Within DFT (r2SCAN), the nickel palladium arsenide NiPdAs in P-62m, no. 189 is found to have a lowest-energy plasmon of 18.06 eV and a hyperbolic window width of 0.00 eV. Within r2SCAN+rVV10, the 197Au Mössbauer spectrum of sodium gold uranium telluride Na2Au2UTe4 in C2/m, no. 12 is found to have an electric quadrupole splitting at the gold nucleus of 0.77 mm/s, an electric field gradient V_zz at Au of 7.13 ×10²¹ V/m² and a η_Q(Au) of 0.31.